First-principles data

1. NbTaLu2O8 [I-4]: PBEsol (remark: doubtful: the cell and its end members may not have kept one structure) LuNbO4–LuTaO4 mixing energy (I41/a endmembers as reference) 0.134 meV atom⁻¹